hydrogen-terminated silicon (100) in the 2×1 reconstruction (one H at each end of every dimer), one impact of a neutral 25 eV He atom, incident along the normal, on a line that passes 1.92 Å from Si 1.2 Å below the top and 0.14 Å from Si 2.5 Å below the top, slab at 0 K, depths below the host's highest atom, negative above it by r²SCAN molecular dynamics (remark: the pseudopotentials make the closest collision's repulsion too low; one trajectory, not a mean) -> nearest-neighbor distance dNN of the projectile at 0.4 fs 2.86 Å, nearest-neighbor distance dNN of the projectile at 2.2 fs 2.73 Å, nearest-neighbor distance dNN of the projectile at 4.1 fs 2.74 Å, nearest-neighbor distance dNN of the projectile at 6 fs 2.50 Å, nearest-neighbor distance dNN of the projectile at 7.9 fs 2.15 Å, nearest-neighbor distance dNN of the projectile at 9.9 fs 1.53 Å
pristine tungsten (100) surface, one impact of a neutral 8 eV He atom, projectile launched perpendicular to the surface, aimed to miss top-layer tungsten by 1.19 Å and tungsten 1.5 Å deep by 1.11 Å, 0 K substrate, depths taken from the highest host atom, negative above it by r²SCAN molecular dynamics (remark: one trajectory, not a mean) -> nearest-neighbor distance dNN of the projectile at 0.7 fs 3.48 Å, nearest-neighbor distance dNN of the projectile at 4 fs 2.88 Å, nearest-neighbor distance dNN of the projectile at 7.3 fs 2.30 Å, nearest-neighbor distance dNN of the projectile at 10.8 fs 1.78 Å, nearest-neighbor distance dNN of the projectile at 14.7 fs 1.43 Å, nearest-neighbor distance dNN of the projectile at 19.4 fs 1.74 Å
pristine platinum (111) surface, one impact of a neutral 4 eV Xe atom, θi = 45° from the normal, impact parameters b1 = 1.72 Å and b2 = 1.99 Å (both top-layer Pt), Ts = 0 K, depth = 0 at the topmost host atom, negative above by r²SCAN molecular dynamics (remark: one trajectory, not a mean) -> nearest-neighbor distance dNN of the projectile at 172.7 fs 2.72 Å, nearest-neighbor distance dNN of the projectile at 244.7 fs 3.03 Å, nearest-neighbor distance dNN of the projectile at 304.7 fs 3.63 Å, nearest-neighbor distance dNN of the projectile at 364.7 fs 4.27 Å, nearest-neighbor distance dNN of the projectile at 424.7 fs 4.70 Å